Simulation summary

the aqueous cleavage of the Si-Si bond of SiH3-SiH3 (a cluster model of silicon) by OH⁻, 2 further explicit waters, etchant at 1 mol/L, associative path by B3LYP-D4/C-PCM (remark: this method missed its lab check) -> Gibbs energy rise at 25 °C (between the two points that set ωB97M-V's barrier) 45.9 kJ/mol
the aqueous cleavage of the Sn-O bond of Sn(OH)F2-OSn(OH)3 (a cluster model of SnO2) by HCl, 3 further explicit waters, etchant at 1 mol/L, its parts already together, a path on which the metal first binds the new group by B3LYP-D4/C-PCM (remark: this method missed its lab check; the metal has fewer neighbors than in many solids, so may react far more easily than its film; the metal may hold too few waters; ωB97M-V's barriers on metals are below measured ones; forms with a further bridge, which can be much lower, were left out) -> Gibbs energy rise at 25 °C (between the two points that set ωB97M-V's barrier) 61.2 kJ/mol
the aqueous cleavage of the Si-C bond of Si(OH)3-C6H5 (a cluster model of a low-k film, as made or after a plasma) by F⁻, 3 further explicit waters, etchant at 1 mol/L, associative path by B3LYP-D4/C-PCM (remark: this method missed its lab check) -> Gibbs energy rise at 25 °C (between the two points that set ωB97M-V's barrier) 157.6 kJ/mol
the aqueous oxidation of the Si-H bond of SiF3-H by peracetic acid with HF, 3 further explicit waters, etchant at 1 mol/L, its parts already together, multistep oxidation by B3LYP-D4/C-PCM (remark: this method missed its lab check) -> Gibbs energy rise at 25 °C (between the two points that set ωB97M-V's barrier) 64.9 kJ/mol
splitting of Si(OH)3-GeH3 (model cluster for SiGe) at its Si–Ge bond by the HF2⁻ anion together with the NH4⁺ cation in aqueous medium, 3 extra explicit H2O, [preassociated etchant] = 1 M, associative mechanism by B3LYP-D4/C-PCM (remark: this method missed its lab check; ωB97M-V's barriers for Ge and SiGe are far above those from measured etch rates) -> Gibbs energy rise at 25 °C (between the two points that set ωB97M-V's barrier) 48.6 kJ/mol
the aqueous cleavage of the B-N bond of B(NH2)2-NHB(NH2)2 (a cluster model of boron nitride) by water, 3 further explicit waters, in pure water, associative path by B3LYP-D4/C-PCM (remark: this method missed its lab check) -> Gibbs energy rise at 25 °C (between the two points that set ωB97M-V's barrier) 90.3 kJ/mol
aqueous-phase oxidation of Ge(SiH3)(OH)2-SiH3 (a model cluster for SiGe) with H2O2 at the Ge-Si bond, 1 additional explicit water molecule(s), etchant 1 mol/L, stepwise oxidation by B3LYP-D4/C-PCM (remark: this method missed its lab check; ωB97M-V's barriers for Ge and SiGe are far above those from measured etch rates) -> Gibbs energy rise at 25 °C (between the two points that set ωB97M-V's barrier) 84.6 kJ/mol
the aqueous cleavage of the Si-N bond of SiF2-NH in the ring SiF2NH(SiH2NH)3 (a cluster model of silicon nitride) by HF with H3O⁺, 3 further explicit waters, etchant at 1 mol/L, its parts already together, associative path by B3LYP-D4/C-PCM (remark: this method missed its lab check; another path, with a much lower barrier, may be taken instead; ωB97M-V's Si-N barriers are far below those from measured etch rates) -> Gibbs energy rise at 25 °C (between the two points that set ωB97M-V's barrier) 37.2 kJ/mol
water-mediated cleavage of the Si-O bond of Si(CF3)(OH)2-OSiH3 in the aqueous phase (cluster stand-in for a low-k film or silane monolayer), extra explicit H2O: 3, medium: pure water, mechanism: associative by B3LYP-D4/C-PCM (remark: this method missed its lab check) -> Gibbs energy rise at 25 °C (between the two points that set ωB97M-V's barrier) 51.8 kJ/mol